First-principles data

At the r2SCAN+rVV10 level, a BN (0001) (P63/mmc)/BaS3 (100) (P-421m) junction shows a work of separation per unit area of 0.23 J/m², a shortest interatomic distance across the interface of 3.24 Å and a dipole-induced potential shift at the interface of -0.20 eV.
At the r2SCAN+rVV10 level, P-3m1 BaMg2Sb2(0001) on F-43m BeS(110) shows a work of separation per unit area of 0.33 J/m², a shortest interatomic distance across the interface of 2.59 Å and a dipole-induced potential shift at the interface of 0.08 eV.
At the r2SCAN+rVV10 level, a NaNO3 (0001) (R-3c)/OsSb2 (110) (Pnnm) junction shows a work of separation per unit area of 0.27 J/m², a shortest interatomic distance across the interface of 2.55 Å and a dipole-induced potential shift at the interface of 0.01 eV.
According to r2SCAN+rVV10, a Ta2O5 (100) (C2/c)/CaMg2As2 (0001) (P-3m1) junction has a work of separation per unit area of 1.23 J/m², a shortest interatomic distance across the interface of 1.98 Å and a dipole-induced potential shift at the interface of 0.82 eV.